Calculated properties

L12 ScIr3
functional: SOGGA11
DOS near E_F (about ±0.4 eV): 0.901 states/eV per atom

IrB (P-6m2)
functional: HSE06
DOS near E_F (about ±0.4 eV): 0.254 states/eV per atom